Relaxed structures from a DFT study of a W vacancy near the interface of h-BN on monolayer WSe2

They can include metastable forms and reference structures, such as a clean host or a free molecule. Learned potentials proposed many of the starting structures, and made any amorphous part.

A periodic cell (B84N84Se32W15, charge +1, net moment 1 μB), relaxed in r2SCAN+rVV10:
215
Lattice="13.1978 0 0 0 11.4296 0 0 0 16.7688" pbc="T T T"
Se 0.981 1.167 1.502
Se 10.921 1.188 1.525
Se 12.611 4.025 1.53
Se 1.094 6.825 1.538
Se 7.672 1.171 1.589
Se 2.747 3.975 1.574
Se 9.328 4.042 1.564
Se 6.086 4.054 1.576
Se 4.383 6.848 1.569
Se 7.678 6.912 1.587
Se 10.973 6.885 1.557
Se 9.317 9.737 1.568
Se 12.652 9.728 1.555
Se 5.983 9.775 1.649
Se 4.354 1.18 1.684
Se 2.733 9.758 1.685
W 9.346 0.209 3.236
W 12.583 0.257 3.167
W 1.036 3.063 3.21
W 4.464 3.074 3.225
W 10.981 3.074 3.216
W 2.735 5.896 3.237
W 9.337 5.941 3.238
W 12.629 5.92 3.218
W 1.091 8.687 3.227
W 10.985 8.791 3.222
W 6.071 0.274 3.334
W 7.709 3.079 3.254
W 6.043 5.938 3.258
W 4.368 8.702 3.276
W 7.681 8.806 3.264
Se 1.173 1.112 4.726
Se 7.765 1.19 4.943
Se 10.998 1.181 4.894
Se 2.736 3.953 4.872
Se 6.072 4.03 4.929
Se 9.358 4.039 4.907
Se 12.621 4.019 4.89
Se 1.079 6.822 4.917
Se 4.368 6.816 4.944
Se 7.696 6.894 4.919
Se 10.993 6.89 4.895
Se 2.707 9.678 4.874
Se 6.008 9.736 4.939
Se 9.355 9.741 4.914
Se 12.667 9.759 4.851
Se 4.502 1.193 4.973
N 10.68 0.469 8.341
B 0.311 1.014 8.313
N 1.725 1.286 8.33
B 11.151 1.83 8.331
N 12.565 2.102 8.305
B 2.196 2.646 8.328
N 3.61 2.918 8.335
N 10.209 2.918 8.332
B 13.036 3.463 8.324
N 1.252 3.735 8.315
N 7.851 3.735 8.347
B 4.081 4.279 8.348
B 10.68 4.28 8.339
N 12.093 4.552 8.341
B 1.724 5.095 8.335
N 3.138 5.368 8.331
N 9.737 5.369 8.336
N 0.781 6.183 8.347
B 3.61 6.729 8.349
B 10.209 6.729 8.346
B 1.253 7.544 8.337
N 2.667 7.817 8.332
N 9.266 7.817 8.338
B 12.094 8.361 8.333
N 0.31 8.633 8.318
N 6.909 8.633 8.349
B 3.138 9.178 8.341
B 9.736 9.178 8.344
N 4.552 9.45 8.343
N 11.151 9.45 8.32
B 0.782 9.995 8.323
N 2.195 10.267 8.343
B 11.623 10.811 8.324
N 13.037 11.083 8.306
B 2.667 0.197 8.35
B 9.266 0.197 8.368
N 4.08 0.469 8.366
B 6.909 1.014 8.369
N 8.324 1.286 8.376
B 4.553 1.829 8.355
N 5.967 2.103 8.361
B 8.794 2.646 8.356
B 6.437 3.463 8.364
N 5.494 4.552 8.367
B 8.323 5.096 8.353
B 5.966 5.912 8.376
B 12.565 5.912 8.354
N 7.38 6.184 8.368
N 5.024 7.001 8.368
N 11.623 7.001 8.353
B 7.851 7.544 8.357
B 5.495 8.362 8.358
B 7.38 9.995 8.359
N 8.794 10.267 8.363
B 5.023 10.811 8.357
N 6.438 11.083 8.353
N 2.663 0.203 11.624
N 9.262 0.203 11.625
B 4.077 0.475 11.632
B 10.676 0.475 11.617
N 0.306 1.019 11.611
N 6.905 1.019 11.637
B 1.72 1.291 11.617
B 8.319 1.291 11.63
N 4.548 1.836 11.634
N 11.147 1.836 11.612
B 5.962 2.108 11.636
B 12.561 2.107 11.61
N 2.191 2.652 11.619
N 8.79 2.652 11.627
B 3.605 2.924 11.628
B 10.204 2.924 11.618
N 6.434 3.468 11.636
N 13.033 3.468 11.609
B 1.249 3.74 11.614
B 7.848 3.74 11.631
N 4.077 4.285 11.63
N 10.676 4.285 11.615
B 5.491 4.557 11.634
B 12.09 4.557 11.612
N 1.72 5.101 11.617
N 8.319 5.101 11.629
B 3.134 5.373 11.626
B 9.733 5.373 11.621
N 5.962 5.918 11.635
N 12.561 5.918 11.612
B 0.777 6.19 11.616
B 7.376 6.19 11.633
N 3.605 6.734 11.63
N 10.204 6.734 11.62
B 5.019 7.006 11.635
B 11.618 7.006 11.615
N 1.249 7.55 11.618
N 7.848 7.55 11.632
B 2.663 7.823 11.626
B 9.262 7.822 11.625
N 5.491 8.367 11.637
N 12.09 8.367 11.614
B 0.306 8.639 11.616
B 6.905 8.639 11.636
N 3.134 9.183 11.629
N 9.733 9.183 11.623
B 4.548 9.455 11.635
B 11.147 9.455 11.617
N 0.777 9.999 11.616
N 7.376 9.999 11.635
B 2.192 10.272 11.623
B 8.79 10.272 11.628
N 5.019 10.816 11.637
N 11.618 10.816 11.613
B 6.433 11.088 11.637
B 13.032 11.088 11.613
B 2.665 0.2 14.9
B 9.263 0.2 14.882
N 4.078 0.471 14.917
N 10.677 0.471 14.878
B 0.308 1.017 14.89
B 6.907 1.017 14.919
N 1.723 1.289 14.882
N 8.321 1.289 14.896
B 4.549 1.832 14.924
B 11.149 1.833 14.883
N 5.964 2.105 14.934
N 12.562 2.105 14.889
B 2.193 2.648 14.899
B 8.792 2.649 14.901
N 3.607 2.921 14.921
N 10.206 2.921 14.899
B 6.434 3.466 14.915
B 13.033 3.466 14.882
N 1.25 3.738 14.903
N 7.849 3.738 14.919
B 4.078 4.282 14.912
B 10.677 4.282 14.886
N 5.492 4.555 14.906
N 12.091 4.555 14.869
B 1.721 5.098 14.898
B 8.32 5.099 14.905
N 3.135 5.371 14.919
N 9.735 5.371 14.903
B 5.963 5.915 14.898
B 12.562 5.915 14.865
N 0.778 6.186 14.88
N 7.377 6.186 14.901
B 3.607 6.732 14.914
B 10.206 6.732 14.89
N 5.021 7.004 14.908
N 11.62 7.004 14.872
B 1.25 7.547 14.9
B 7.849 7.547 14.911
N 2.664 7.82 14.929
N 9.263 7.82 14.912
B 5.492 8.365 14.926
B 12.091 8.364 14.89
N 0.308 8.636 14.907
N 6.907 8.636 14.934
B 3.135 9.181 14.928
B 9.734 9.181 14.899
N 4.549 9.453 14.943
N 11.148 9.453 14.905
B 0.779 9.998 14.905
B 7.378 9.998 14.919
N 2.192 10.27 14.911
N 8.791 10.27 14.894
B 5.02 10.814 14.933
B 11.62 10.813 14.891
N 6.435 11.086 14.937
N 13.034 11.086 14.903

A periodic cell (B84N84Se32W15, charge +2), relaxed in r2SCAN+rVV10:
215
Lattice="13.1978 0 0 0 11.4296 0 0 0 16.7688" pbc="T T T"
Se 11.745 1.256 1.539
Se 0.199 4.088 1.547
Se 1.858 6.885 1.54
Se 5.237 1.301 1.6
Se 8.52 1.274 1.552
Se 3.531 4.053 1.593
Se 6.877 4.145 1.55
Se 10.134 4.121 1.572
Se 5.151 6.938 1.55
Se 8.465 6.986 1.573
Se 11.768 6.963 1.567
Se 0.23 9.811 1.587
Se 3.466 9.8 1.643
Se 10.105 9.817 1.564
Se 6.767 9.854 1.593
Se 1.91 1.182 1.682
W 0.143 0.313 3.24
W 10.136 0.285 3.24
W 6.873 0.368 3.238
W 11.778 3.138 3.24
W 1.814 3.154 3.24
W 5.277 3.188 3.24
W 8.493 3.165 3.239
W 0.214 5.986 3.24
W 3.514 5.989 3.239
W 6.82 6.027 3.239
W 10.123 6.024 3.24
W 1.851 8.739 3.239
W 5.132 8.805 3.239
W 8.451 8.891 3.239
W 11.756 8.865 3.24
Se 1.907 1.182 4.799
Se 3.468 9.802 4.834
Se 5.235 1.303 4.878
Se 8.519 1.274 4.926
Se 11.744 1.256 4.941
Se 0.199 4.088 4.933
Se 3.53 4.053 4.886
Se 6.877 4.146 4.928
Se 10.134 4.121 4.907
Se 1.858 6.886 4.939
Se 5.151 6.938 4.928
Se 8.464 6.986 4.905
Se 11.768 6.963 4.912
Se 0.23 9.81 4.892
Se 10.105 9.817 4.915
Se 6.767 9.854 4.885
B 2.449 0.17 8.307
B 9.046 0.171 8.344
N 3.862 0.443 8.299
N 10.461 0.443 8.32
B 0.091 0.987 8.322
B 6.69 0.987 8.346
N 1.505 1.259 8.311
B 4.334 1.803 8.322
B 10.932 1.804 8.338
N 5.748 2.076 8.335
N 12.347 2.076 8.327
B 1.977 2.62 8.327
N 3.391 2.891 8.319
N 9.989 2.891 8.341
B 6.219 3.436 8.342
B 12.818 3.437 8.338
N 1.035 3.708 8.329
N 7.634 3.708 8.346
B 3.862 4.252 8.329
B 10.461 4.253 8.345
N 5.276 4.525 8.323
N 11.875 4.525 8.332
B 1.506 5.069 8.329
B 8.105 5.069 8.341
N 2.92 5.342 8.318
N 9.518 5.342 8.337
B 5.747 5.886 8.341
B 12.345 5.886 8.347
N 0.562 6.158 8.32
N 7.161 6.157 8.324
B 3.391 6.702 8.339
B 1.034 7.518 8.329
B 7.633 7.518 8.338
N 2.449 7.791 8.321
N 9.048 7.791 8.344
B 5.277 8.334 8.339
N 0.091 8.606 8.324
N 6.691 8.606 8.325
B 2.92 9.151 8.317
B 9.519 9.151 8.347
N 4.335 9.423 8.315
N 10.933 9.423 8.343
B 0.563 9.967 8.318
B 7.161 9.968 8.332
N 1.977 10.24 8.3
N 8.575 10.239 8.328
B 4.806 10.784 8.315
B 11.403 10.783 8.33
N 6.219 11.056 8.322
N 12.817 11.056 8.31
N 8.104 1.259 8.359
B 8.575 2.619 8.358
B 9.99 6.702 8.358
N 4.804 6.974 8.35
N 11.403 6.974 8.366
B 11.875 8.334 8.354
N 2.447 0.173 11.623
N 9.046 0.173 11.624
B 3.861 0.446 11.623
B 10.459 0.446 11.624
N 0.09 0.99 11.624
N 6.689 0.99 11.624
B 1.504 1.262 11.623
B 8.103 1.262 11.624
N 4.332 1.806 11.623
N 10.931 1.806 11.624
B 5.746 2.078 11.624
B 12.345 2.078 11.624
N 1.975 2.623 11.624
N 8.574 2.623 11.624
B 3.389 2.895 11.623
B 9.988 2.895 11.624
N 6.217 3.439 11.623
N 12.816 3.439 11.624
B 1.032 3.711 11.624
B 7.631 3.711 11.624
N 3.86 4.255 11.623
N 10.46 4.255 11.624
B 5.275 4.527 11.623
B 11.873 4.527 11.624
N 1.504 5.072 11.624
N 8.103 5.072 11.624
B 2.918 5.344 11.624
B 9.517 5.344 11.624
N 5.746 5.888 11.624
N 12.345 5.888 11.624
B 0.561 6.16 11.624
B 7.16 6.16 11.624
N 3.389 6.705 11.624
N 9.988 6.705 11.624
B 4.803 6.977 11.624
B 11.402 6.977 11.624
N 1.032 7.521 11.624
N 7.631 7.521 11.624
B 2.447 7.793 11.624
B 9.045 7.793 11.624
N 5.275 8.337 11.624
N 11.874 8.337 11.624
B 0.09 8.61 11.624
B 6.689 8.61 11.624
N 2.918 9.154 11.623
N 9.517 9.154 11.624
B 4.332 9.426 11.623
B 10.931 9.426 11.624
N 0.561 9.97 11.623
N 7.16 9.97 11.624
B 1.975 10.242 11.623
B 8.574 10.242 11.624
N 4.803 10.787 11.623
N 11.402 10.787 11.624
B 6.217 11.059 11.624
B 12.816 11.059 11.624
B 2.449 0.167 14.94
B 9.046 0.168 14.904
N 3.862 0.439 14.948
N 10.46 0.44 14.928
B 0.09 0.984 14.925
B 6.69 0.984 14.902
N 1.505 1.256 14.935
N 8.104 1.256 14.889
B 4.333 1.8 14.925
B 10.932 1.801 14.911
N 5.747 2.073 14.912
N 12.346 2.073 14.92
B 1.977 2.617 14.92
B 8.575 2.616 14.89
N 3.391 2.888 14.928
N 9.989 2.888 14.908
B 6.219 3.433 14.905
B 12.818 3.434 14.91
N 1.034 3.705 14.919
N 7.633 3.705 14.902
B 3.862 4.249 14.919
B 10.46 4.25 14.904
N 5.276 4.522 14.924
N 11.875 4.522 14.916
B 1.505 5.066 14.919
B 8.104 5.066 14.906
N 2.919 5.338 14.93
N 9.518 5.338 14.911
B 5.747 5.882 14.906
B 12.345 5.883 14.901
N 0.562 6.154 14.928
N 7.161 6.154 14.924
B 3.391 6.699 14.908
B 9.99 6.699 14.89
N 4.804 6.971 14.897
N 11.403 6.971 14.882
B 1.034 7.515 14.918
B 7.633 7.515 14.91
N 2.448 7.788 14.926
N 9.047 7.788 14.904
B 5.276 8.331 14.908
B 11.875 8.331 14.894
N 0.091 8.603 14.923
N 6.69 8.603 14.923
B 2.92 9.148 14.93
B 9.518 9.148 14.901
N 4.334 9.42 14.933
N 10.933 9.42 14.905
B 0.563 9.964 14.929
B 7.161 9.965 14.915
N 1.976 10.237 14.947
N 8.575 10.236 14.92
B 4.805 10.781 14.932
B 11.403 10.78 14.918
N 6.219 11.053 14.925
N 12.817 11.053 14.938

A periodic cell (B84N84Se32W15, charge +2), relaxed in r2SCAN+rVV10:
215
Lattice="13.1978 0 0 0 11.4296 0 0 0 16.7688" pbc="T T T"
Se 12.061 1.236 1.539
Se 0.516 4.069 1.549
Se 2.179 6.865 1.539
Se 5.47 6.916 1.548
Se 5.562 1.27 1.603
Se 8.842 1.253 1.551
Se 3.849 4.026 1.598
Se 7.192 4.121 1.553
Se 10.452 4.099 1.572
Se 12.088 6.942 1.567
Se 8.785 6.963 1.573
Se 0.545 9.79 1.586
Se 3.785 9.79 1.647
Se 7.089 9.83 1.591
Se 10.424 9.797 1.564
Se 2.217 1.163 1.678
W 0.457 0.293 3.242
W 7.197 0.344 3.236
W 10.454 0.264 3.24
W 2.129 3.128 3.24
W 8.812 3.143 3.24
W 12.094 3.118 3.241
W 5.596 3.159 3.245
W 0.534 5.969 3.24
W 3.834 5.967 3.239
W 7.139 6.008 3.238
W 10.443 6.002 3.24
W 2.17 8.721 3.236
W 5.455 8.783 3.238
W 12.074 8.843 3.24
W 8.771 8.868 3.238
Se 2.209 1.163 4.809
Se 3.792 9.801 4.819
Se 12.059 1.235 4.942
Se 5.565 1.279 4.886
Se 8.838 1.253 4.928
Se 3.848 4.028 4.886
Se 0.516 4.07 4.932
Se 7.195 4.127 4.927
Se 10.451 4.1 4.908
Se 2.181 6.87 4.938
Se 5.471 6.917 4.928
Se 12.088 6.942 4.913
Se 8.784 6.964 4.904
Se 0.548 9.788 4.892
Se 7.088 9.831 4.884
Se 10.423 9.796 4.915
B 2.358 0.183 8.309
B 8.955 0.183 8.336
N 3.771 0.455 8.298
N 10.37 0.455 8.318
B -0.001 1 8.328
B 6.599 1 8.337
N 1.413 1.272 8.313
N 8.012 1.272 8.344
B 4.242 1.816 8.323
B 10.841 1.816 8.338
N 5.656 2.089 8.336
N 12.255 2.089 8.337
B 1.886 2.633 8.335
N 3.299 2.904 8.321
N 9.898 2.904 8.337
B 6.128 3.448 8.348
N 0.943 3.721 8.348
B 3.771 4.265 8.331
B 10.37 4.265 8.344
N 5.185 4.537 8.326
N 11.784 4.538 8.336
B 1.414 5.081 8.337
B 8.013 5.081 8.344
N 2.828 5.354 8.321
N 9.427 5.354 8.335
B 5.656 5.898 8.335
B 12.254 5.898 8.344
N 0.471 6.17 8.319
N 7.07 6.17 8.319
B 3.299 6.715 8.336
N 4.713 6.987 8.336
B 0.943 7.531 8.329
B 7.542 7.531 8.334
N 2.357 7.804 8.325
N 8.956 7.804 8.347
B 5.185 8.347 8.332
N 0 8.619 8.323
N 6.599 8.619 8.318
B 2.828 9.164 8.322
N 4.243 9.435 8.318
B 0.472 9.98 8.322
B 7.07 9.98 8.326
N 1.886 10.252 8.305
N 8.485 10.252 8.325
B 4.714 10.797 8.314
B 11.312 10.796 8.337
N 6.128 11.069 8.315
N 12.726 11.069 8.314
B 8.484 2.632 8.355
B 12.727 3.449 8.35
N 7.542 3.72 8.356
B 9.898 6.715 8.354
N 11.312 6.987 8.354
B 11.783 8.347 8.354
B 9.427 9.164 8.352
N 10.841 9.435 8.357
N 2.354 0.186 11.623
N 8.953 0.186 11.625
B 3.769 0.459 11.623
B 10.367 0.458 11.624
N 6.596 1.003 11.625
N 13.195 1.003 11.624
B 1.412 1.275 11.624
B 8.011 1.275 11.625
N 4.24 1.819 11.624
N 10.839 1.819 11.625
B 5.654 2.091 11.624
B 12.253 2.091 11.624
N 1.883 2.635 11.625
N 8.482 2.635 11.625
B 3.297 2.908 11.624
B 9.896 2.908 11.625
N 6.125 3.452 11.624
N 12.724 3.452 11.625
B 0.94 3.724 11.625
B 7.539 3.724 11.625
N 3.768 4.268 11.624
N 10.367 4.268 11.625
B 5.183 4.54 11.624
B 11.781 4.54 11.624
N 1.412 5.085 11.624
N 8.011 5.085 11.624
B 2.826 5.357 11.624
B 9.425 5.357 11.624
N 5.654 5.901 11.624
N 12.253 5.901 11.624
B 0.469 6.173 11.624
B 7.068 6.173 11.624
N 3.297 6.717 11.624
N 9.896 6.717 11.624
B 4.711 6.99 11.624
B 11.31 6.99 11.624
N 0.94 7.534 11.623
N 7.539 7.534 11.624
B 2.354 7.806 11.623
B 8.953 7.806 11.624
N 5.183 8.35 11.624
N 11.782 8.35 11.624
B 6.597 8.622 11.624
B 13.195 8.622 11.623
N 2.826 9.167 11.623
N 9.425 9.167 11.624
B 4.24 9.439 11.623
B 10.839 9.439 11.624
N 0.469 9.983 11.623
N 7.068 9.983 11.624
B 1.883 10.255 11.623
B 8.482 10.255 11.624
N 4.711 10.8 11.623
N 11.31 10.8 11.624
B 6.125 11.072 11.624
B 12.724 11.072 11.624
B 2.358 0.179 14.939
B 8.956 0.18 14.913
N 10.371 0.452 14.931
B 0 0.996 14.919
B 6.6 0.996 14.912
N 1.414 1.268 14.935
N 8.013 1.268 14.906
B 4.243 1.812 14.927
B 10.842 1.813 14.911
N 5.657 2.085 14.914
N 12.256 2.086 14.912
B 1.887 2.629 14.914
B 8.485 2.628 14.894
N 3.3 2.901 14.928
N 9.899 2.901 14.912
B 6.129 3.445 14.901
B 12.728 3.446 14.899
N 0.944 3.717 14.901
N 7.543 3.717 14.893
B 3.772 4.261 14.918
B 10.37 4.261 14.905
N 5.186 4.534 14.923
N 11.785 4.534 14.912
B 1.415 5.078 14.911
B 8.014 5.077 14.904
N 2.829 5.35 14.928
N 9.428 5.35 14.913
B 5.657 5.894 14.912
B 12.255 5.895 14.905
N 0.472 6.166 14.929
N 7.071 6.166 14.929
B 3.3 6.711 14.91
B 9.899 6.711 14.894
N 4.714 6.983 14.91
N 11.313 6.983 14.894
B 0.943 7.527 14.918
B 7.543 7.527 14.913
N 2.358 7.8 14.921
N 8.957 7.8 14.901
B 5.186 8.343 14.914
B 11.784 8.343 14.893
N 0.001 8.616 14.924
N 6.6 8.615 14.928
B 2.829 9.16 14.924
B 9.428 9.16 14.895
N 4.244 9.432 14.928
N 10.843 9.432 14.891
B 0.473 9.976 14.925
B 7.071 9.976 14.921
N 1.887 10.249 14.941
N 8.485 10.248 14.922
B 4.715 10.793 14.934
B 11.313 10.792 14.911
N 6.129 11.065 14.934
N 12.727 11.065 14.934
N 3.772 0.452 14.95

A periodic cell (B84N84Se32W15, charge +3, net moment 1 μB), relaxed in r2SCAN+rVV10:
215
Lattice="13.1978 0 0 0 11.4296 0 0 0 16.7688" pbc="T T T"
Se 8.867 1.444 1.545
Se 12.102 1.438 1.548
Se 0.544 4.295 1.545
Se 7.219 4.297 1.55
Se 2.234 7.083 1.543
Se 5.529 7.091 1.54
Se 3.883 4.232 1.594
Se 10.483 4.293 1.574
Se 8.833 7.147 1.571
Se 12.132 7.152 1.567
Se 0.608 10.005 1.589
Se 3.878 9.975 1.643
Se 7.155 10.007 1.587
Se 10.478 9.998 1.566
Se 2.236 1.416 1.661
Se 5.541 1.414 1.653
W 0.514 0.511 3.241
W 7.257 0.514 3.239
W 10.482 0.468 3.24
W 8.837 3.329 3.24
W 12.13 3.327 3.24
W 2.149 3.361 3.242
W 5.617 3.355 3.242
W 0.577 6.184 3.239
W 3.885 6.169 3.238
W 7.181 6.189 3.239
W 10.487 6.199 3.239
W 2.235 8.942 3.236
W 5.529 8.947 3.236
W 8.828 9.053 3.239
W 12.131 9.053 3.239
Se 2.225 1.423 4.834
Se 5.544 1.42 4.835
Se 3.877 9.991 4.813
Se 8.865 1.443 4.935
Se 12.101 1.438 4.933
Se 3.882 4.235 4.887
Se 0.543 4.298 4.936
Se 7.221 4.3 4.931
Se 10.483 4.294 4.906
Se 2.234 7.086 4.932
Se 5.528 7.095 4.935
Se 8.833 7.147 4.907
Se 12.132 7.152 4.911
Se 0.609 10.004 4.888
Se 7.152 10.007 4.889
Se 10.478 9.997 4.913
B 2.383 0.134 8.317
B 8.981 0.134 8.336
N 3.796 0.407 8.301
N 10.395 0.407 8.325
B 0.025 0.951 8.341
B 6.625 0.951 8.332
N 1.439 1.223 8.326
N 8.038 1.223 8.342
B 4.267 1.767 8.315
B 10.867 1.768 8.344
N 5.682 2.04 8.325
B 1.911 2.584 8.333
N 3.325 2.856 8.315
N 9.924 2.856 8.339
B 6.154 3.401 8.338
N 0.969 3.672 8.347
N 7.568 3.672 8.349
B 3.796 4.216 8.326
B 10.395 4.217 8.347
N 5.211 4.489 8.323
N 11.81 4.489 8.343
B 1.439 5.033 8.337
B 8.039 5.033 8.344
N 2.854 5.305 8.325
N 9.452 5.305 8.343
B 5.682 5.849 8.335
B 12.28 5.849 8.345
N 0.497 6.122 8.324
N 7.096 6.122 8.324
B 3.325 6.666 8.344
N 4.738 6.938 8.341
B 0.968 7.483 8.337
B 7.568 7.483 8.34
N 2.382 7.755 8.343
B 5.211 8.299 8.336
N 0.025 8.571 8.33
N 6.625 8.571 8.323
B 2.854 9.116 8.335
N 4.268 9.387 8.326
B 0.497 9.931 8.331
B 7.096 9.932 8.329
N 1.911 10.204 8.321
N 8.51 10.204 8.331
B 4.739 10.748 8.316
B 11.338 10.747 8.34
N 6.153 11.02 8.317
N 12.752 11.02 8.327
N 12.281 2.04 8.354
B 8.51 2.583 8.35
B 12.752 3.4 8.355
B 9.924 6.666 8.36
N 11.337 6.938 8.357
N 8.981 7.755 8.361
B 11.809 8.298 8.354
B 9.453 9.115 8.356
N 10.867 9.387 8.356
N 2.272 0.106 11.622
N 8.871 0.106 11.625
B 3.686 0.378 11.623
B 10.285 0.378 11.624
N 6.514 0.922 11.625
N 13.113 0.922 11.624
B 1.329 1.194 11.623
B 7.928 1.194 11.625
N 4.157 1.739 11.624
N 10.756 1.739 11.624
B 5.571 2.011 11.624
B 12.171 2.011 11.624
N 1.801 2.555 11.623
N 8.4 2.555 11.625
B 3.215 2.827 11.624
B 9.814 2.827 11.625
N 6.043 3.371 11.623
N 12.642 3.371 11.624
B 0.858 3.644 11.623
B 7.457 3.644 11.624
N 3.686 4.188 11.623
N 10.285 4.188 11.624
B 5.1 4.46 11.623
B 11.699 4.46 11.624
N 1.329 5.004 11.623
N 7.928 5.004 11.624
B 2.743 5.276 11.623
B 9.342 5.276 11.624
N 5.572 5.821 11.624
N 12.171 5.821 11.624
B 0.387 6.093 11.623
B 6.985 6.093 11.624
N 3.215 6.637 11.623
N 9.814 6.637 11.624
B 4.629 6.909 11.624
B 11.228 6.909 11.624
N 0.858 7.453 11.622
N 7.457 7.453 11.625
B 2.272 7.726 11.622
B 8.871 7.726 11.625
N 5.1 8.27 11.625
N 11.699 8.27 11.623
B 6.514 8.542 11.625
B 13.113 8.542 11.622
N 2.744 9.086 11.621
N 9.342 9.086 11.624
B 4.157 9.358 11.623
B 10.756 9.358 11.624
N 0.387 9.903 11.622
N 6.986 9.903 11.626
B 1.801 10.175 11.621
B 8.399 10.175 11.625
N 4.629 10.719 11.624
N 11.228 10.719 11.624
B 6.043 10.991 11.625
B 12.642 10.991 11.623
B 2.385 0.122 14.928
B 8.984 0.122 14.912
N 3.799 0.395 14.945
N 10.398 0.395 14.923
B 0.028 0.939 14.904
B 6.627 0.939 14.916
N 1.442 1.21 14.918
N 8.04 1.21 14.907
B 4.27 1.755 14.932
B 10.87 1.755 14.904
N 5.684 2.028 14.921
N 12.283 2.028 14.893
B 1.914 2.571 14.913
B 8.512 2.571 14.899
N 3.328 2.844 14.933
N 9.927 2.844 14.91
B 6.156 3.388 14.909
B 12.755 3.388 14.893
N 0.971 3.66 14.901
N 7.57 3.66 14.9
B 3.799 4.204 14.921
B 10.398 4.205 14.902
N 5.213 4.477 14.924
N 11.812 4.477 14.906
B 1.442 5.02 14.911
B 8.042 5.02 14.905
N 2.856 5.293 14.922
N 9.455 5.293 14.906
B 5.684 5.837 14.913
B 12.283 5.837 14.903
N 0.5 6.109 14.922
N 7.099 6.109 14.925
B 3.327 6.654 14.903
B 9.926 6.654 14.888
N 4.741 6.926 14.906
N 11.34 6.925 14.891
B 0.971 7.47 14.909
B 7.571 7.47 14.908
N 2.385 7.743 14.901
N 8.984 7.743 14.887
B 5.213 8.286 14.914
B 11.812 8.286 14.893
N 0.028 8.558 14.916
N 6.627 8.558 14.927
B 2.856 9.103 14.912
B 9.456 9.102 14.892
N 4.271 9.374 14.925
N 10.87 9.374 14.892
B 0.5 9.919 14.915
B 7.098 9.919 14.921
N 1.914 10.191 14.924
N 8.513 10.191 14.918
B 4.742 10.736 14.933
B 11.341 10.735 14.907
N 6.155 11.008 14.933
N 12.754 11.008 14.919
